Simulation summary

DD-r2SCANH predicts that a Rh atom occupying an Ag lattice site (RhAg) in chalcopyrite AgInTe₂ (substitution level 1/10) (remark: doubtful: the k-mesh, or the interpolation on it, may be too coarse) has a net spin moment of the cell of 4 μB and a largest spin moment on one atom of 1.484 μB. PBEsol gives a Mn atom occupying a Hg lattice site (MnHg) in tiemannite (HgSe) (substitution level 1/16) a net spin moment of the cell of 4.926 μB and a largest spin moment on one atom of 4.117 μB. r2SCAN+rVV10 gives a neutral vacant Pb site (VPb) in a sheet of In₂PbF₄ (28 atoms/cell) (remark: doubtful) a net spin moment of the cell of 2 μB and a largest spin moment on one atom of 0.165 μB. BEEF-vdW predicts that a N atom occupying an O lattice site (NO) (site 3 of 4) in Be₂La₂O₅ in #15 (substitution level 1/20) has a net spin moment of the cell of 1 μB and a largest spin moment on one atom of 0.485 μB. optB86b-vdW gives Cd substituting for Ga in Ba2InGaO5 in Ima2 (1 in 4) (remark: doubtful: the moment doesn't fit the electron count, so bands are partly filled on this k-mesh) a net spin moment of the cell of 0.756 μB and a largest spin moment on one atom of 0.116 μB. r2SCAN+D4 predicts that the neutral B self-interstitial (Bᵢ) in Ga₃Al₄BN₈ in #8 (48 atoms/cell) has a net spin moment of the cell of 1 μB and a largest spin moment on one atom of 0.282 μB. rVV10 gives a Ti atom occupying a Bi lattice site (TiBi) in α-Bi₂Se₃ (substitution level 1/14) (remark: doubtful) a net spin moment of the cell of 0.500 μB and a largest spin moment on one atom of 0.439 μB. r2SCAN+D3(BJ) predicts that a neutral vacant S site (VS) (site 6 of 7) in Hf₃TiS₇Se in #8 (36 atoms/cell) has a net spin moment of the cell of 2 μB and a largest spin moment on one atom of 0.597 μB. rev-vdW-DF2 predicts that Ru substituting for S (site 2 of 3) in HfS3 in P21/m (16.7% Ru) (remark: doubtful: the cells may differ in a second way, such as a distortion that only some of them made, so their differences needn't come from the stated change) has a net spin moment of the cell of 0.066 μB and a largest spin moment on one atom of 0.046 μB. LDA predicts that Ag substituting for Zn (site 3 of 4) in BeZn4S3Te2 in R3m (25% Ag) (remark: doubtful) has a net spin moment of the cell of 0.102 μB and a largest spin moment on one atom of 0.047 μB. HSE06 gives Pd substituting for Ta (site 1 of 2) in BiTaO4 in P-1 (1 in 4) a net spin moment of the cell of 1 μB and a largest spin moment on one atom of 0.287 μB. PBEsol predicts that a Cu atom occupying an Ir lattice site (CuIr) (site 3 of 3) in WIr₂Co in #38 (substitution level 1/16) (remark: doubtful) has a net spin moment of the cell of 2.699 μB. r2SCAN+D3(BJ) predicts that Ga substituting for Zn in Cu2ZnO4 in I41/amd (1 in 4) (remark: not the ground state) has a net spin moment of the cell of 15 μB and a largest spin moment on one atom of 1.007 μB. PBEsol gives a Ge atom occupying an O lattice site (Ge_{O}) (site 3 of 4) in NbVO₅ in #62 (substitution level 1/20) (remark: doubtful: the moment doesn't fit the electron count, so bands are partly filled on this k-mesh) a net spin moment of the cell of 1.567 μB and a largest spin moment on one atom of 0.670 μB. PBEsol+D3(BJ) predicts that an Au atom occupying a Mg lattice site (AuMg) in akermanite Ca₂MgSi₂O₇ (substitution level 1/4) has a net spin moment of the cell of 1 μB and a largest spin moment on one atom of 0.460 μB. r2SCAN gives a Sb atom occupying a Ni lattice site (SbNi) (site 2 of 2) in NiWO₄ in #12 (substitution level 1/4) a net spin moment of the cell of 5 μB and a largest spin moment on one atom of 1.570 μB. PBEsol gives a Sb atom occupying a Se lattice site (SbSe) (site 4 of 4) in YSeF in #11 (substitution level 1/16) (remark: doubtful) a net spin moment of the cell of 0.333 μB and a largest spin moment on one atom of 0.126 μB. r2SCAN predicts that an In atom occupying a Pt lattice site (InPt) in L10 FePt (substitution level 1/16) (remark: doubtful) has a net spin moment of the cell of 55.88 μB. r2SCAN+D3(BJ) gives Bi substituting for Se (site 1 of 2) in HfZr3S6Se2 in Cm (12.5% Bi) (remark: doubtful: the moment doesn't fit the electron count, so bands are partly filled on this k-mesh) a net spin moment of the cell of 0.667 μB and a largest spin moment on one atom of 0.226 μB. mBEEF gives a Bi atom occupying a Cd lattice site (BiCd) in AgCuCdSiSe₄ in #82 (substitution level 1/4) (remark: doubtful) a net spin moment of the cell of 0.185 μB and a largest spin moment on one atom of 0.063 μB. PBEsol gives a neutral P-on-Ga antisite defect (PGa) (site 1 of 2) in InGa₂AlP₄ in #38 (32 atoms/cell) (remark: doubtful) a net spin moment of the cell of 0.218 μB and a largest spin moment on one atom of 0.029 μB. DD-RSH-CAM predicts that a Bi atom occupying a Zn lattice site (BiZn) (site 1 of 3) in MgCdZn₆S₈ in #111 (substitution level 1/12) has a net spin moment of the cell of 1 μB and a largest spin moment on one atom of 0.261 μB. HSE06 predicts that a neutral vacant Ba site (VBa) (site 2 of 3) in ordered Ba₀.₇₅Ca₀.₂₅Te in #13 (32 atoms/cell) (remark: doubtful) has a net spin moment of the cell of 0.500 μB and a largest spin moment on one atom of 0.168 μB. PBEsol predicts that a Ti atom occupying a vanadium lattice site (Ti_{V}) in scheelite ScVO₄ (substitution level 1/8) (remark: doubtful) has a net spin moment of the cell of 0.447 μB and a largest spin moment on one atom of 0.029 μB. r2SCAN predicts that a Ta atom occupying an In lattice site (TaIn) in wurtzite InP in #186 (substitution level 1/18) has a net spin moment of the cell of 2 μB and a largest spin moment on one atom of 0.957 μB. r2SCAN gives a neutral vacant As site (VAs) (site 2 of 5) in InGaAl₃As₅ in #8 (30 atoms/cell) (remark: doubtful) a net spin moment of the cell of 0.333 μB and a largest spin moment on one atom of 0.044 μB. GAM predicts that As substituting for O (site 1 of 3) in theta-Al2O3 in C2/m (1 in 36) has a net spin moment of the cell of 1 μB and a largest spin moment on one atom of 0.310 μB. rev-vdW-DF2 predicts that a Br atom occupying an O lattice site (BrO) (4-fold site) in monoclinic fergusonite LuNbO₄ (substitution level 1/16) has a net spin moment of the cell of 1 μB and a largest spin moment on one atom of 0.679 μB. HSEsol gives a Te atom occupying an As lattice site (TeAs) in In₂Ga₂AsSb₃ in #156 (substitution level 1/4) (remark: doubtful) a net spin moment of the cell of 0.000 μB and a largest spin moment on one atom of 0.000 μB. MS-PBEl predicts that a Ru atom occupying a Bi lattice site (RuBi) in eulytite-type Bi₄Ge₃O₁₂ (substitution level 1/8) has a net spin moment of the cell of 1 μB and a largest spin moment on one atom of 0.845 μB. LDA gives a neutral Te-on-In antisite defect (TeIn) (site 2 of 7) in In₇GaTe₃Se₅ in #156 (48 atoms/cell) a net spin moment of the cell of 0.988 μB and a largest spin moment on one atom of 0.480 μB. r2SCAN+rVV10 gives a neutral vacant I site (VI) (site 1 of 4) in CdI₃ in #5 (32 atoms/cell) a net spin moment of the cell of 1 μB and a largest spin moment on one atom of 0.207 μB.